| formula | space group | system | theory | remark | result |
|---|---|---|---|---|---|
| clean TiN(100) | - | surface Ti atom (bonded to 5 N, and to O of the adsorbate; 0.1 Å below the adsorbate-free surface's top heavy atom; one of 2 alike) beside intact adsorbed acetylacetone (enol), coverage = 0.86/nm2 | PBEsol ΔSCF on r2SCAN+rVV10 geometries | its lab check passed, but had no case like this | Ti 2p3/2 binding energy shift relative to the substrate peak 0.24 eV |
| isolated HF molecule on unsupported graphene with a V10 pore (two fused hexagons removed) terminated by 8 H atoms, one per edge atom | - | - | RPBE-D3(0) on r2SCAN+rVV10 geometries | r2SCAN+rVV10 missed its lab check on the few such cases measured; partly strain, at r2SCAN+rVV10's lattice constant; only a gas that has settled in a well meets a barrier | permeation TS energy (gas-phase reference) -0.081 eV |
| beta-silicon nitride | P63/m | O_i–Ge_Si, charge -1, spin 1/2, about C1 symmetry, nucleus: Si with 4 N at 1.72 to 1.75 Å, 2.98 Å from the atom with the most spin | HSE06 | this charge is never the stable one; the isotropic part lacks core polarization | ²⁹Si isotropic hyperfine coupling constant 1.32 MHz; silicon-29 dipolar hyperfine coupling constant (A∥ − A_iso)/2 -0.59 MHz |
| MoCl3 | C2/c | - | rev-vdW-DF2 | not checked against measurements; open d shells are described poorly without a U | Gibbs formation energy at 200 °C under 1 bar Cl2, from solid Mo, harmonic phonons -0.748 eV atom⁻¹; Gibbs formation energy at 300 °C under 1 bar Cl2, from solid Mo, harmonic phonons -0.687 eV atom⁻¹; Gibbs formation energy at 400 °C under 1 bar Cl2, from solid Mo, harmonic phonons -0.627 eV atom⁻¹ |
| hexagonal boron nitride | - | point defect Mo_B | r2SCAN+rVV10 with HSE06 band edges | less sure for a partly filled d or f shell; a charge may not be stable; the host's gap may be too narrow | charge-state transition level (-1/-2) referenced to the VBM 5.29 eV; charge-state transition level (-1/-2) under the CBM 0.23 eV |
| nitrogen-on-oxygen substitutional defect in amorphous indium-gallium-zinc oxide (In:Ga:Zn molar ratio of 2:2:1) | - | fourfold O site in the pristine host, with Ga at 1.93 Å, In at 2.09 and 2.15 Å, and Zn at 2.15 Å | HSE06 (relaxed in HSE06) | a learned potential made the glass; not checked against measurements, and a related check on crystals missed; the RPA puts such levels lower in energy; one site in one model | charge-state transition level (+1/-1) under the CBM 0.82 eV |
| monoclinic HfO2 | P21/c | Mg on Hf's site next to a vacancy of O, charge -2, on the O site with 4 Hf at 2.14 to 2.25 Å, atom: O with 2 Hf at 1.99 to 2.07 Å and 1 Mg at 2.02 Å, 2.0 Å from the defect | r2SCAN ΔSCF | such values missed their lab check | O 1s core-level shift relative to the same site in the perfect crystal -0.93 eV; O 1s core-level shift with respect to the site-averaged pristine bulk value -1.17 eV; initial-state O 1s binding-energy shift with respect to the corresponding site in the pristine crystal -0.99 eV; core-hole screening component of the oxygen 1s XPS chemical shift vs. the same crystallographic site in the defect-free crystal 0.06 eV |
| cubic BAs | F-43m | Sb on B's site | G0W0 from r2SCAN + r2SCAN relaxation energies | an unsure finite-size correction; not converged with the cell's size; not checked against measurements | charge-state transition level (+2/+1) referenced to the VBM 1.05 eV |
| bare W(110) | - | Cl atom (in ClMoO2; bonded to Mo) of the adsorbed product of the step MoO2Cl2 → MoO2Cl* + Cl*, coverage 0.88 per nm² | r2SCAN ΔSCF on r2SCAN+rVV10 geometries | its lab check passed, but had no case like this; the product may have lower forms | binding energy of the Cl 2p3/2 photoemission line (zero at the Fermi level, calibrated using one measured line) 197.94 eV |
| gaseous S2F2 | - | name: disulfur difluoride | PBE0-D3(BJ)//ωB97X-D3(BJ) | this method's mean absolute error is over its lab check's limit | AEA 1.38 eV |
| gas-phase reaction WCl4(NMe2)2 → WCl4(NMe2) + NMe2 | - | - | a collision-limit estimate on CCSD(T)//PBE0-D3(BJ) | not checked against measurements | log10 of an upper bound on the high-pressure rate constant in s⁻¹ at 200 °C -5.4; log10 of an upper bound on the high-pressure rate constant in s⁻¹ at 300 °C -1.0; log10 of an upper bound on the high-pressure rate constant in s⁻¹ at 400 °C 2.1 |
| amorphous SiO2 surface bearing 4.1 OH groups per nm² | - | reaction OH* + CF3COOH → O2CCF3* + H2O, 1.45 nm² supercell, gas pressure 10 Pa | transition-state theory on HSE06-D3(BJ)//r2SCAN+rVV10 | not checked against measurements; one patch of a glass that a learned potential made; the slab has a lower form | Arrhenius activation energy for desorption of the gaseous product at 250 °C 0.53 eV; base-10 logarithm of the product desorption rate constant in s⁻¹ at 250 °C 10.6 |
| reaction between adsorbed cyclo[C(CH(CH2)(CH3))CHCC(CH3)(O)CHCH] and adsorbed O that yields adsorbed cyclo[C(CH(CH2)2)CHCC(CH3)(O)CHCH] and OH on Ru(10-15) | - | - | optB88-vdW//rev-vdW-DF2 | not checked against measurements | ΔEr (each adsorbed species calculated separately) 0.47 eV |
| orthorhombic WY3B7 | Cmcm | r2SCAN-relaxed structure, a < c < b | r2SCAN + spin-orbit coupling + Boltzmann transport with a constant relaxation time | the same calculation in r2SCAN missed its lab check on Hall coefficients for a constant mean free path | weak-field ordinary Hall coefficient at 295 K with the magnetic field along the a axis -27.2 ×10⁻¹⁰ m³/C; normal Hall coefficient at 295 K (low field along b, negative for n-type conduction) -73.5 ×10⁻¹⁰ m³/C; ordinary weak-field Hall coefficient at 295 K with the field along the c axis (negative for electron-like carriers) -3.64 ×10⁻¹⁰ m³/C; directionally averaged low-field Hall coefficient R0 at T = 295 K -34.8 ×10⁻¹⁰ m³/C |
| the reaction Pt(CH2)(CH3)2(Cp)* → Pt(CH3)2(Cp)* + CH2* on Si-terminated PtSi(011) (axes b < a < c) | - | - | harmonic transition-state theory on optB88-vdW//rev-vdW-DF2 | the same calculation in rev-vdW-DF2 missed its lab check on barriers | log10 k_fwd (s⁻¹) at 200 °C 1.8; log10 k_fwd (s⁻¹) at 300 °C 3.9; log10 k_fwd (s⁻¹) at 400 °C 5.3; lg(k_rev/s⁻¹) at 300 °C, site-normalised, unit coverages 5.8 |
| O2 interstitial in amorphous InGaZnO4 with a low mass density of 4.75 g cm⁻³ | - | referenced to O2 gas with the Fermi level at the bottom of the conduction band, in the configuration beside a void that for defect charge 0 is triplet O2, one oxygen atom bonded to no metal and the other to zinc at 2.49 Å | DD-PBE0 | a learned potential made the glass; not checked against measurements, and a related check on crystals missed; without dispersion; one site in one model | E_f (q = 0) -0.02 eV; E_f (q = -1) -1.24 eV; E_f (q = -2) -1.58 eV |
| beta-molybdenum monoboride | - | (001)-oriented single crystal, current in the (001) plane at 90° to [100], completely diffuse boundary scattering at the surfaces | r2SCAN + a Boltzmann size-effect model | not checked against measurements; its bulk resistivity comes from a calculation that missed its lab check | electrical resistivity at T = 295 K for a square cross-section interconnect line with 5 nm width 29.3 μΩ-cm; electrical resistivity at T = 295 K for a square cross-section interconnect line with 10 nm width 20.5 μΩ-cm; electrical resistivity at T = 295 K for a square cross-section interconnect line with 20 nm width 16.2 μΩ-cm |
| clean Mo(110) | - | Ga atom (in C2H6Ga; bonded to 2 C, and to 4 Mo of the surface) of the adsorbed product of the step GaMe3 → GaMe2* + Me*, coverage = 0.89/nm2 | r2SCAN on r2SCAN+rVV10 geometries | the product may have lower forms | ground-state Bader charge of Ga 0.49 e; final-state partial charge on Ga from Bader analysis, including the charge of the core hole 0.39 e; increase in the adsorbate's Bader electron population with the core hole (an overestimate of the charge transfer) 1.03 |
| amorphous oxide of Ga and Zn in the atomic ratio 1:2 | - | Zn atom (neighbours O at 1.93, 1.94, 1.96 and 1.97 Å; nearest metal Zn at 2.78 Å; 4.0 Å from the defect) at an O vacancy (charge +1; the missing O was bonded to 1 Ga and 3 Zn; nearest metals Zn at 2.0 Å, Zn at 2.1 Å, Zn at 2.3 Å, Zn at 3.0 Å and Ga at 3.0 Å) | LAK on r2SCAN geometries | not checked against measurements; a learned potential made the glass; the isotropic part lacks core polarization; this form is never the stable one in HSE06 | A_iso(⁶⁷Zn) -9.6 MHz; smallest-magnitude principal value of the ⁶⁷Zn hyperfine tensor -9.2 MHz; principal value of A(⁶⁷Zn) with the second-largest magnitude -9.6 MHz; largest-magnitude principal component of the zinc-67 hyperfine interaction -10.1 MHz |
| cubic Ir (iridium) | Fm-3m | under uniaxial tension along [100], all other stress components relaxed | r²SCAN | - | strain perpendicular to both the pulling direction and [010] at 1% axial extension -0.3 %; strain perpendicular to both the pulling direction and [010] at 2.5% axial extension -0.7 %; strain perpendicular to both the pulling direction and [010] at 5% axial extension -1.2 %; strain perpendicular to both the pulling direction and [010] at 7.5% axial extension -1.8 %; strain perpendicular to both the pulling direction and [010] at 10% axial extension -2.3 % |
| amorphous indium gallium zinc oxide with an atomic ratio of In:Ga:Zn = 5:1:6 | - | O atom (bonded to 2 In and 1 Zn; 3.79 Å from the defect) at interstitial H (charge -1; as a hydroxyl; nearest metals Zn at 2.4 Å, Zn at 2.5 Å, In at 2.5 Å, Zn at 2.5 Å and In at 2.9 Å) | HSE06 on r2SCAN geometries | such values missed their lab check; a learned potential made the glass; metals trap two of the electrons, and in HSE06 such forms are almost never as stable as charge +1; includes a lasting rearrangement of the glass | ¹⁷O quadrupolar coupling constant C_Q 4.64 MHz |
| EI fragmentation BiCl + e⁻ → Cl⁺ + Bi + 2e⁻ in the gas phase | - | - | r2SCAN-D4//ωB97X-D3(BJ) | not checked against measurements | 0 K thermochemical threshold energy 16.18 eV |
| otherwise H-saturated Si(001)(2×1) containing rebonded SB steps | - | reaction SiH3CH3(g) → SiH2CH3* + H* (dissociative adsorption) at two neighbouring rebonded atoms at a step's foot (bare Ge and bare Ge), A = 4.73 nm² per surface cell | transition-state theory on rev-vdW-DF2//r2SCAN+rVV10 | r2SCAN+rVV10 missed its lab check on barriers | log10 of the number of barrier crossings per second per free site from the gas at 1 Torr, 400 °C 4.4; log10 of the number of barrier crossings per second per free site from the gas at 1 Torr, 600 °C 3.9; log10 of the number of barrier crossings per second per free site from the gas at 1 Torr, 800 °C 3.7; log10 of the number of barrier crossings per second per free site from the gas at 1 Torr, 1000 °C 3.5; base-10 logarithm of the rate constant (s⁻¹) at 400 °C, with the adsorbed state as the initial state 10.6; base-10 logarithm of the rate constant (s⁻¹) at 600 °C, with the adsorbed state as the initial state 11.0 |
| surface decomposition of CH3CH(CH3)CH3* to CH3C(CH3)CH3* + H* on the Si termination of tetragonal-phase WSi2(112) | - | - | rev-vdW-DF2 | - | C-H bond length in the transition state (breaking bond) 1.52 Å; ν_imag of the transition state (magnitude, slab frozen) 1187 1/cm; net atomic Bader charges summed over the adsorbate in the transition state -0.38 e; zero-point energy correction to the forward activation energy -0.16 eV |
| the gas-phase reaction Ti(N(CH3)2)4 → TiH(N(CH3)2)3 + CH3NCH2 | - | - | r2SCAN-D4//PBE0-D3(BJ) | not checked against measurements | enthalpy change for the reaction at 298 K 197.6 kJ mol⁻¹ |
| organosilicate glass (SiCOH) with CH3/Si = 2/3 (Si27C18O45H54 model) | - | reaction Si-O + HBr → Si-Br + H-O of one molecule with one Si-O bond, scission of a representative 1.61 Å bond, with 4 O around the attacked silicon and 2 Si subtending 145° at the leaving oxygen | r2SCAN+rVV10 | not checked against measurements; the glass is a bond-switching model | reactant complex energy with respect to the isolated molecule and the empty glass -0.43 eV |
| Si-doped wurtzite Al0.75Sc0.25N with Si on 6.25% of cation sites and charge-compensating vacancies on 2.08% of cation sites | - | (0001) film, +3% epitaxial strain, one Al32Sc12Si3N48 SQS supercell | r2SCAN+rVV10 | - | mean BEC of Al perpendicular to c 2.64 e; average Born effective charge of Al, ∥ c 2.81 e; mean BEC of Sc perpendicular to c 2.97 e; average Born effective charge of Sc, ∥ c 3.39 e; mean BEC of Si perpendicular to c 3.22 e; average Born effective charge of Si, ∥ c 3.41 e |
| the reaction CH3O* → HCHO* + H* on Al/Rh-terminated RhAl(110) | - | - | RPBE//rev-vdW-DF2 | - | Ea from the adsorbed reactant 1.09 eV |
| gas-phase ion-pair formation e⁻ + InH2(OEt) → InH2⁻ + OEt⁺ (rearranged) + e⁻ | - | - | ωB97M-V//ωB97X-D3(BJ) | not checked against measurements | 0 K thermochemical threshold energy 8.20 eV |
| gas-phase HfCl3(NiPr2) fragmenting into HfCl2(NiPr2) and atomic chlorine | - | - | PBE0-D3(BJ)//ωB97X-D3(BJ) | not checked against measurements | BDE at 0 K 5.33 eV |
| a-Ga2O3 | - | Ga atom (neighbours O at 1.82, 1.84, 1.92 and 2.04 Å; nearest metal Ga at 2.83 Å; 1.94 Å from the defect) at an O vacancy (charge +1; the missing O was bonded to 2 Ga; nearest metals Ga at 1.8 Å, Ga at 1.9 Å, Ga at 2.6 Å, Ga at 3.6 Å and Ga at 3.6 Å) | LAK on r2SCAN geometries | a learned potential made the glass; the structure isn't a minimum in HSE06; this form is never the stable one in HSE06 | s-projected atomic spin population (PAW sphere) 0.011 electrons; α minus β p-electron population in the atom's PAW sphere 0.029 electrons; d contribution to the atomic spin moment inside the PAW sphere 0.010 electrons |
| aqueous conversion of [Al(C2H3O3)(H2O)4]²⁺ (octahedral, singlet, ligand bound by 1 alcohol OH and 1 carboxyl O, protonated at coordinated alcohol O) to [Al(C2H3O3)(H2O)5]²⁺ (octahedral, singlet, ligand bound by 1 carboxyl O, protonated at alcohol O) | - | balanced by liquid water; ligand, in any protonation state: glycolate | LC-ωPBE-D3(BJ)/SMD//B3LYP-D4 with no outer waters | not checked against measurements | ΔG⦵ at 25 °C 30.1 kJ mol⁻¹ |